DFT results

PBEsol gives Ba4Ti3O10 in Cmce (uniaxial [010] strain of -0.75%) an energy relative to the unstrained cell of 0.553 meV/atom and a uniaxial stress, positive in tension of -1.614 GPa. PBE predicts that CsKCr4As4 in C2/m (2 GPa) has a volume of 20 Å³/atom. LDA gives BaTiV2O8 in I-4m2 (6 GPa) a change in volume of -4.155 %. PBEsol predicts that HfZrC2 in R-3m has a density of states within about 0.2 eV of the Fermi level of 0.151 states/eV per atom and a mean Fermi velocity of 5.916 10⁵ m/s. WC predicts that ScAlN2 in R-3m has a calculated band gap of 0.5 eV. HSE06@PBE predicts that SnS in Pnma (uniaxial [001] strain of +2%) has a calculated smallest direct gap of 1.248 eV. In the lab, unstrained SnS (orthorhombic, Pnma) shows a smallest direct gap of 1.3 eV (bulk). PBEsol gives CoMo in Pm-3m (in the WMo lattice) a density of states within about 0.2 eV of the Fermi level of 1.451 states/eV per atom, a spin polarisation near the Fermi level of -13.37 % and a largest spin moment on one atom of 1.792 μB. RPBE gives LiInO2 in I41/amd (+1.2% biaxial strain in the (001) plane) a volume of 12 Å³/atom. MACE-MPA-0 (machine-learned potential) predicts that Cr2ZrTiN4 in Pmm2 (+0.5% uniaxial strain along [010]) has an energy relative to the unstrained cell of 0.242 meV/atom and a uniaxial stress, positive in tension of 1.596 GPa. PBE predicts that FeNiB in Fmmm (-1% (010) biaxial strain) has a density of states within about 0.2 eV of the Fermi level of 0.798 states/eV per atom, a spin polarisation near the Fermi level of -13.94 %, a largest spin moment on one atom of 1.795 μB, an energy relative to the unstrained cell of 2.807 meV/atom and a mean in-plane stress, positive in tension of -4.574 GPa. r2SCAN predicts that a 2D form of GaS has an ionization potential of 6.5 eV. PBE gives Sn2Ge3Te5 in Cm a shortest distance from Ge to its first shell of neighbours of 2.860 Å and a longest distance from Ge to its first shell of neighbours of 3.410 Å.